HSE06 predicts that the tetragonal (P42/nmc) phase of HfO2 doped with Gd on 12.5% of cation sites, with 3.12% of the O sites vacant for charge compensation (unstressed, disorder represented by a single Hf28Gd4O62 quasirandom cell) (remark: not checked against measurements; the tetragonal cell is distorted, and is tetragonal only on average) has a shortest edge length of the pseudo-cubic unit cell of 5.132 angstrom, a bpc (apc ≤ bpc ≤ cpc) of 5.133 angstrom and a largest pseudocubic lattice parameter of 5.151 angstrom.
r2SCAN predicts that the P21/c monoclinic phase of ZrO2 with Ba dopants at 3.12% of cation sites and charge-neutralizing O vacancies at 1.56% of sites (epitaxially strained to the (111) plane of the polar phase at +3% biaxial strain, in its own lowest-energy orientation, single Zr31BaO63 SQS) (remark: not checked against measurements) has a shortest edge length of the pseudo-cubic unit cell of 5.026 angstrom, a bpc (apc ≤ bpc ≤ cpc) of 5.207 angstrom and a largest pseudocubic lattice parameter of 5.382 angstrom.
HSE06 gives P21/c Hf0.5Zr0.5O2 co-doped with 3.12% Y and 3.12% Ga on the cation sublattice, charge-compensated by vacancies on 1.56% of O sites (unstressed, disorder represented by a single Hf15Zr15YGaO63 quasirandom cell) (remark: not checked against measurements) a shortest edge length of the pseudo-cubic unit cell of 5.147 angstrom, a bpc (apc ≤ bpc ≤ cpc) of 5.181 angstrom and a largest pseudocubic lattice parameter of 5.322 angstrom.
PBEsol predicts that Hf0.5Zr0.5O2 in the antipolar Pbca structure with a cation-site Ge doping level of 6.25% (epitaxially strained to the (001) plane of the polar phase at +2% biaxial strain, in its own lowest-energy orientation, single Hf15Zr15Ge2O64 SQS) (remark: not checked against measurements) has a shortest edge length of the pseudo-cubic unit cell of 4.906 angstrom, a bpc (apc ≤ bpc ≤ cpc) of 5.115 angstrom and a largest pseudocubic lattice parameter of 5.372 angstrom.
r2SCAN predicts that monoclinic ZrO2 (P21/c) (epitaxially strained to the (001) plane of the polar phase at -2% biaxial strain, in its own lowest-energy orientation) (remark: not checked against measurements) has a shortest edge length of the pseudo-cubic unit cell of 4.970 angstrom, a bpc (apc ≤ bpc ≤ cpc) of 5.180 angstrom and a largest pseudocubic lattice parameter of 5.398 angstrom.
LDA gives monoclinic HfO2 (P21/c) (epitaxially strained to the (111) plane of the polar phase at -1% biaxial strain, in its own lowest-energy orientation) (remark: not checked against measurements; the monoclinic phase is strongly distorted) a shortest edge length of the pseudo-cubic unit cell of 4.995 angstrom, a bpc (apc ≤ bpc ≤ cpc) of 5.110 angstrom and a largest pseudocubic lattice parameter of 5.312 angstrom.
PBEsol predicts that antipolar Pbca Hf0.5Zr0.5O2 co-doped with 12.5% Al and 6.25% Ge on the cation sublattice and charge-compensated by 3.12% vacancies on the O sublattice (unstressed, disorder represented by a single Hf13Zr13Al4Ge2O62 quasirandom cell) (remark: not checked against measurements) has a shortest edge length of the pseudo-cubic unit cell of 4.976 angstrom, a bpc (apc ≤ bpc ≤ cpc) of 5.030 angstrom and a largest pseudocubic lattice parameter of 5.149 angstrom.
HSE06 gives silicon-doped tetragonal Hf0.5Zr0.5O2 (P42/nmc) with 3.12% of cation sites taken by Si and 3.12% of O sites empty without charge compensation (unstressed, disorder represented by a single Zr16Hf15SiO62 quasirandom cell) (remark: not checked against measurements; the tetragonal cell is distorted, and is tetragonal only on average) a shortest edge length of the pseudo-cubic unit cell of 5.059 angstrom, a bpc (apc ≤ bpc ≤ cpc) of 5.067 angstrom and a largest pseudocubic lattice parameter of 5.204 angstrom.
r²SCAN+rVV10 gives monoclinic (P21/c) Hf0.5Zr0.5O2 with Ti on 6.25% of the cation sites (clamped to the polar phase's (111) plane at +3% biaxial strain, in its own lowest orientation, one quasi-random Hf15Zr15Ti2O64 cell) (remark: not checked against measurements) a shortest edge length of the pseudo-cubic unit cell of 4.961 angstrom, a bpc (apc ≤ bpc ≤ cpc) of 5.133 angstrom and a largest pseudocubic lattice parameter of 5.320 angstrom.
r2SCAN predicts that monoclinic (P21/c) ZrO2 with La on 6.25% of the cation sites and Ta on 6.25% of the cation sites (stress-free, one quasi-random Zr28La2Ta2O64 cell) (remark: not checked against measurements) has a shortest edge length of the pseudo-cubic unit cell of 5.185 angstrom, a bpc (apc ≤ bpc ≤ cpc) of 5.247 angstrom and a largest pseudocubic lattice parameter of 5.363 angstrom.
LDA gives polar orthorhombic (Pca21) ZrO2 with Y on 6.25% of the cation sites and Ta on 6.25% of the cation sites (clamped to the polar phase's (001) plane at 0% biaxial strain, in its own lowest orientation, one quasi-random Zr28Y2Ta2O64 cell) (remark: not checked against measurements) a shortest edge length of the pseudo-cubic unit cell of 5.024 angstrom, a bpc (apc ≤ bpc ≤ cpc) of 5.039 angstrom and a largest pseudocubic lattice parameter of 5.216 angstrom.
HSE06 gives ZrO2 in the tetragonal P42/nmc phase with 37.5% tin substitution on the cation sublattice (unstressed, disorder represented by a single Zr20Sn12O64 quasirandom cell) (remark: not checked against measurements; the tetragonal cell is distorted, and is tetragonal only on average) a shortest edge length of the pseudo-cubic unit cell of 5.068 angstrom, a bpc (apc ≤ bpc ≤ cpc) of 5.072 angstrom and a largest pseudocubic lattice parameter of 5.412 angstrom.